First-principles data

1. cesium arsenide Cs2As3 (Fmmm): r²SCAN+rVV10 E_form -0.59 eV atom⁻¹
2. strontium iridium sulfide SrIr2S4 (Fd-3m): r2SCAN meta-GGA modulus of rigidity 19 GPa, Young's modulus (Y) 53 GPa